Compound; Case; Functional; Remark; Result
InGaZnO4 (R3m) with Pb on 11.1% of the Zn sites (1.4×10²¹ cm⁻³); crystal with Ga and Zn in separate layers, periodic array of neutral dopants, at the undoped r2SCAN lattice, no spin-orbit coupling; TASK on r²SCAN geometries; not checked against measurements; "theoretical mean in-gap impurity-band position ⟨EIB⟩ − E_VBM 1.31 eV; theoretical lower edge of the impurity band (IB) in the bandgap relative to EV 1.08 eV; theoretical maximum energy of the in-gap impurity band (IB), referenced to Ev 1.37 eV; degree of filling of the impurity band in the forbidden gap 100 %; Pb contribution to the impurity band in the band gap 29 %; proportion of the impurity-induced gap states on the lead atom's nearest neighbours 54 %"
BP:Cd (F-43m, [Cd] = 1.3×10²¹ cm⁻³, 3.12% of the B sublattice); periodic array of neutral dopants, at the undoped r2SCAN lattice, no spin-orbit coupling; HSE06 on r²SCAN geometries; "not checked against measurements; its carriers are neither clearly free nor bound; the valence band edge is ill-defined"; "theoretical mean in-gap impurity-band position ⟨EIB⟩ − E_VBM 0.26 eV; theoretical lower edge of the impurity band (IB) in the bandgap relative to EV -0.02 eV; theoretical maximum energy of the in-gap impurity band (IB), referenced to Ev 0.53 eV; degree of filling of the impurity band in the forbidden gap 75 %; Cd contribution to the impurity band in the band gap 14 %; proportion of the impurity-induced gap states on the cadmium atom's nearest neighbours 30 %"
4H-SiC (P63mc) with Se on 6.25% of the C sites (3.0×10²¹ cm⁻³); periodic array of neutral dopants, site beside 4 Si (hexagonal), at the undoped r2SCAN lattice, site symmetry 3m, no spin-orbit coupling; TASK on r²SCAN geometries; "not checked against measurements; the structure may be peculiar to so small a cell; another form is close in energy, and other methods may prefer it"; "theoretical mean in-gap impurity-band position ⟨EIB⟩ − E_VBM 1.05 eV; theoretical lower edge of the impurity band (IB) in the bandgap relative to EV 0.00 eV; theoretical maximum energy of the in-gap impurity band (IB), referenced to Ev 1.64 eV; degree of filling of the impurity band in the forbidden gap 100 %; Se contribution to the impurity band in the band gap 9 %; proportion of the impurity-induced gap states on the selenium atom's nearest neighbours 36 %"
2H-MoSe2 (space group P63/mmc) with Si replacing 2.08% of the Se atoms (6.7×10²⁰ cm⁻³); bulk layered crystal, periodic array of neutral dopants, at the undoped r2SCAN+rVV10 lattice, no spin-orbit coupling; r²SCAN on r²SCAN+rVV10 geometries; not checked against measurements; "theoretical mean in-gap impurity-band position ⟨EIB⟩ − E_VBM 0.75 eV; theoretical lower edge of the impurity band (IB) in the bandgap relative to EV 0.69 eV; theoretical maximum energy of the in-gap impurity band (IB), referenced to Ev 0.88 eV; degree of filling of the impurity band in the forbidden gap 0.0 %; Si contribution to the impurity band in the band gap 22 %; proportion of the impurity-induced gap states on the silicon atom's nearest neighbours 26 %"
In2O3 (Ia-3) doped with boron to 9.5×10²⁰ cm⁻³ (3.12% of the indium sites); periodic array of neutral dopants, site beside 6 O, at the undoped r2SCAN lattice, site symmetry 1, no spin-orbit coupling; LAK on r²SCAN geometries; "not checked against measurements; another form is close in energy, and other methods may prefer it"; "theoretical mean in-gap impurity-band position ⟨EIB⟩ − E_VBM 0.23 eV; theoretical lower edge of the impurity band (IB) in the bandgap relative to EV 0.05 eV; theoretical maximum energy of the in-gap impurity band (IB), referenced to Ev 0.39 eV; degree of filling of the impurity band in the forbidden gap 100 %; B contribution to the impurity band in the band gap 0.0 %; proportion of the impurity-induced gap states on the boron atom's nearest neighbours 51 %"
heavily Cd-doped Si3Ge (P-4m2) with 6.25% substitution on the Ge sublattice (7.5×10²⁰ cm⁻³); ordered alloy, periodic array of neutral dopants, at the undoped r2SCAN lattice, no spin-orbit coupling; r²SCAN; "not checked against measurements; its carriers are neither clearly free nor bound; the valence band edge is ill-defined"; "theoretical mean in-gap impurity-band position ⟨EIB⟩ − E_VBM 0.12 eV; theoretical lower edge of the impurity band (IB) in the bandgap relative to EV -0.16 eV; theoretical maximum energy of the in-gap impurity band (IB), referenced to Ev 0.33 eV; degree of filling of the impurity band in the forbidden gap 25 %; Cd contribution to the impurity band in the band gap 14 %; proportion of the impurity-induced gap states on the cadmium atom's nearest neighbours 24 %"
BP:Mg (F-43m, [Mg] = 2.7×10²¹ cm⁻³, 6.25% of the B sublattice); periodic array of neutral dopants, at the undoped r2SCAN lattice, no spin-orbit coupling; HSE06 on r²SCAN geometries; "not checked against measurements; its carriers are neither clearly free nor bound; the valence band edge is ill-defined"; "theoretical mean in-gap impurity-band position ⟨EIB⟩ − E_VBM 0.11 eV; theoretical lower edge of the impurity band (IB) in the bandgap relative to EV -0.34 eV; theoretical maximum energy of the in-gap impurity band (IB), referenced to Ev 0.65 eV; degree of filling of the impurity band in the forbidden gap 57 %; Mg contribution to the impurity band in the band gap 5 %; proportion of the impurity-induced gap states on the magnesium atom's nearest neighbours 37 %"
bulk AlSb (F-43m) in which 3.12% of the antimony sites are occupied by sulfur (impurity density 5.4×10²⁰ cm⁻³); periodic array of neutral dopants, at the undoped r2SCAN+rVV10 lattice, no spin-orbit coupling; HSE06 on r²SCAN geometries; "not checked against measurements; its carriers are neither clearly free nor bound"; "theoretical mean in-gap impurity-band position ⟨EIB⟩ − E_VBM 1.71 eV; theoretical lower edge of the impurity band (IB) in the bandgap relative to EV 1.33 eV; theoretical maximum energy of the in-gap impurity band (IB), referenced to Ev 1.82 eV; degree of filling of the impurity band in the forbidden gap 50 %; S contribution to the impurity band in the band gap 10 %; proportion of the impurity-induced gap states on the sulfur atom's nearest neighbours 22 %"